Calculated properties

formula & case & method & remark & total energy difference with respect to the wurtzite phase [meV per formula unit] \\
\hline
zinc and titanium co-doped GaN, hexagonal BN-like polymorph with planarity enforced, 12.5% and 12.5% of cation sites respectively & 0 GPa, Ga36Zn6Ti6N48 quasirandom supercell, single configuration & DFT (r2SCAN) & not checked against measurements & 338.7 \\
GaN, layered hexagonal, buckling suppressed by constraint, Yb dopant on 33.3% of cation sites & 0 GPa, Ga32Yb16N48 quasirandom supercell, single configuration & r²SCAN+rVV10 & not checked against measurements & 238.7 \\